Computed values

A Sn-for-Si substitution neighboring a C-for-O substitution (Sn_Si–C_O) in alpha-quartz SiO₂ (charge -1, spin 1/2, about C1 symmetry, nucleus: Si with 3 O at 1.62 to 1.65 Å and 1 C at 1.78 Å, 1.78 Å from the atom with the most spin) was studied in PBEsol on HSE06 geometries (remark: the isotropic part lacks core polarization), where its ²⁹Si a_iso equals 39.0 MHz and its ²⁹Si dipolar hyperfine coupling T (A∥ = a_iso + 2T) equals -2.74 MHz.
Within r2SCAN on HSE06 geometries, a substitutional S impurity (S_Si) in Si (charge +1, spin 1/2, about C3v symmetry, nucleus: Si with 3 Si at 2.35 Å and 1 S at 2.42 Å, 3.97 Å from the atom with the most spin) (remark: the isotropic part lacks core polarization) is found to have a ²⁹Si a_iso of -29.5 MHz and a ²⁹Si dipolar hyperfine coupling T (A∥ = a_iso + 2T) of -10.7 MHz.
The Ti interstitial (Tiᵢ) in beta-Si₃N₄ (charge 0, spin 1, about Ci symmetry, nucleus: Si with 4 N at 1.74 to 1.76 Å, 2.71 Å from the atom with the most spin, mean of 2 alike) was studied in PBEsol on HSE06 geometries (remark: this charge is never the stable one; the isotropic part lacks core polarization), where its ²⁹Si a_iso equals 8.29 MHz and its ²⁹Si dipolar hyperfine coupling T (A∥ = a_iso + 2T) equals 0.73 MHz.
Interstitial Fe in 4H-SiC in P63mc (4H polytype, charge -1, spin 1/2, about C1 symmetry, nucleus: Si with 4 C at 1.78 to 1.90 Å, 3.8 Å from the atom with the most spin) was studied in HSE06 (remark: the isotropic part lacks core polarization), where its ²⁹Si a_iso equals -25.3 MHz and its ²⁹Si dipolar hyperfine coupling T (A∥ = a_iso + 2T) equals -1.58 MHz.
A Ge self-interstitial (Geᵢ) in zinc-blende SiGe (an ordered alloy, charge +1, spin 1/2, about Cs symmetry, nucleus: Si with 2 Si at 2.44 Å and 4 Ge at 2.47 to 2.62 Å, part of the defect and with the most spin) was studied in HSE06 (remark: this charge is never the stable one; the isotropic part lacks core polarization), where its ²⁹Si a_iso equals -110 MHz and its ²⁹Si dipolar hyperfine coupling T (A∥ = a_iso + 2T) equals -37.2 MHz.